First-principles data

formula & system & theory & backward pull on the Si atom 7.55 fs into the trajectory [eV/Å] & backward pull on the Si atom 16 fs into the trajectory [eV/Å] & backward pull on the Si atom 24.59 fs into the trajectory [eV/Å] & backward pull on the Si atom 38.27 fs into the trajectory [eV/Å] & backward pull on the Si atom 57.26 fs into the trajectory [eV/Å] & backward pull on the Si atom 80.94 fs into the trajectory [eV/Å] \\
\hline
bare Si(111), with adatoms and rest atoms (2×2) & recoil ejection of Si from the surface, kick along the outward normal to the Si atom, which has 3 Si-Si bonds to the surface and lies 0.70 Å below the highest atom, 1.54 nm² cell at 0 K, one trajectory after a recoil of 7.681 eV & r2SCAN molecular dynamics & 3.09 & 4.17 & 3.83 & 1.97 & 0.95 & 0.37 \\